Computed values

formula  symmetry  system  functional  remark  calculated minimum direct energy gap [eV]  lab value
CsRb2Au3Bi2  R-3m  -  evGW0@r²SCAN  -  1.676  -
Si2CN4  Aea2  +0.5% (001) biaxial strain  SCAN0  -  6.913  -
MgV2O6  C2/m  -  HSE06  -  4.274  -
LiZn2ScSe4  I-42m  1 GPa  PBEsol0  -  3.964  -
Sr6Ca2N4Se  R3m  -0.8% (0001) biaxial strain  r²SCANh  -  0.876  -
RaMgPH  P3m1  +1% (0001) biaxial strain  r²SCAN+D3(BJ)  -  2.699  -
B4P3Sb  P3m1  -  HSE12s  -  1.937  -
Sn6Si3Ge  R3m  at 6 GPa  PBE0  -  0.969  -
Ag2ZnSiS4  Pc  +1.5% biaxial strain in the (010) plane  DD-r²SCANH+SOC  -  3.452  unstrained Ag2ZnSiS4 (monoclinic, Pc): band gap 3.28 eV (direct)
Mg3HgSe4  P-43m  -  HSE06  -  2.304  -
TlCuS  P4/nmm  on the lattice of TlCuSe  LDA  -  0.713  -
Na2AlGaS4  I-4  -  evGW@r²SCAN  -  5.575  -
Ag2HgGeS3Te  Cm  -  r²SCAN0  doubtful  1.833  -
ordered SrZr0.5Ti0.5N2  P4mm  in the Ba2ZrTiN4 lattice  HSE03  -  1.836  -
zinc-blende ZnTe  -  under +3% shear between [001] and [110]  DD-r²SCANH  -  2.386  unstrained ZnTe (F-43m): band gap 2.26 eV (bulk)
LaSnSbO6  P312  -  vdW-DF-cx  -  2.993  -